Simulation summary

Formula; Symmetry; Case; Theory; Remark; Result
triclinic NiO₁₀Te₂V₂; P-1, no. 2; absolute temperature 300 K; r²SCAN+U; -; "cubic forces at classical thermal displacements percent of harmonic 14; four phonon percent of heat carrying phonons scattering 5; tunnelling percent of conductivity 8"
cubic Gd₂O₄Sr; Fd-3m, no. 227; -; r2SCAN meta-GGA; -; magnetic moment 0.0 μB/atom
Ba2ZnAsN; P21/m; -; r²SCAN+rVV10; -; "mean phonon frequency (Ba) 90 cm-1; mean phonon frequency (Zn) 161 cm-1; mean phonon frequency (As) 130 cm-1; mean phonon frequency (N) 339 cm-1"
tetragonal Bi₃FSr₅; I4/mcm, no. 140; -; r²SCAN+rVV10; -; "mean phonon frequency (Sr) 101 cm-1; mean phonon frequency (Bi) 68 cm-1; mean phonon frequency (F) 234 cm-1"
tetragonal F₁₃Sb₄Tl; I-4, no. 82; CB electrons; HSE06+SOC; -; "Seebeck coefficient at 600 K (doping 1e+18 per cm³) -663 μV/K; Seebeck coefficient at 600 K (doping 1e+19 per cm³) -465 μV/K; Seebeck coefficient at 600 K (doping 1e+20 per cm³) -275 μV/K; Seebeck coefficient at 600 K (doping 1e+21 per cm³) -121 μV/K"
monoclinic Al₂Cu₂SeTe₃; C2, no. 5; absolute temperature 300 K; r²SCAN+rVV10; -; "frequency below which heat is carried in 100 nm grains (50%) 48 cm-1; frequency below which heat is carried in 100 nm grains (90%) 104 cm-1"
FeSi4P4; P1; -; r2SCAN meta-GGA; signs depend on the cell's orientation; "piezoelectric strain coefficient (d11) 1.4 pC/N; piezoelectric strain coefficient (d12) 0.0 pC/N; piezoelectric strain coefficient (d13) -0.7 pC/N; piezoelectric strain coefficient (d14) -0.1 pC/N; piezoelectric strain coefficient (d15) 0.3 pC/N; piezoelectric strain coefficient (d16) -0.2 pC/N"
monoclinic C₂NaO₂; P2₁/c, no. 14; -; r2SCAN meta-GGA; -; "mean on site force constant (Na) 48 N/m; mean on site force constant (C) 784 N/m; mean on site force constant (O) 394 N/m"
rhombohedral AlCrGa₂O₆; R3, no. 146; -; r²SCAN+U; -; "mean on site force constant (Ga) 285 N/m; mean on site force constant (Al) 300 N/m; mean on site force constant (Cr) 402 N/m; mean on site force constant (O) 260 N/m"
monoclinic AgInSe₃Zn; Cm, no. 8; CB electrons; r²SCAN+SOC; The undoped crystal's own electrons and holes change the coefficient by 10 μV/K or more up to 10¹⁸ per cm³ at 600 K and up to 10¹⁸ at 900 K, and the second set's often at heavier doping and lower temperature too. Those values hang on the gap, and on giving electrons and holes the same relaxation time. r2SCAN usually makes a gap too narrow. HSE06 gives these bands a gap of 0.93 eV; "Seebeck coefficient at 300 K (doping 1e+18 per cm³) -189 μV/K; Seebeck coefficient at 300 K (doping 1e+19 per cm³) -63 μV/K"
monoclinic CaO₄Sr; C2/m, no. 12; hole carriers; r²SCAN+SOC; -; "Seebeck coefficient at 300 K (doping 1e+18 per cm³) 720 μV/K; Seebeck coefficient at 300 K (doping 1e+19 per cm³) 522 μV/K; Seebeck coefficient at 300 K (doping 1e+20 per cm³) 325 μV/K; Seebeck coefficient at 300 K (doping 1e+21 per cm³) 143 μV/K"
tetragonal FSbSrZn; P4/nmm, no. 129; -; HSE06+SOC; -; "undoped conductivity over relaxation time (a, 300 K) 0.0040 ×10¹⁸ per Ω m s; undoped conductivity over relaxation time (a, 600 K) 0.31 ×10¹⁸ per Ω m s; undoped conductivity over relaxation time (a, 900 K) 1.7 ×10¹⁸ per Ω m s; undoped conductivity over relaxation time (c, 300 K) 6.8e-05 ×10¹⁸ per Ω m s; undoped conductivity over relaxation time (c, 600 K) 0.0032 ×10¹⁸ per Ω m s; undoped conductivity over relaxation time (c, 900 K) 0.012 ×10¹⁸ per Ω m s"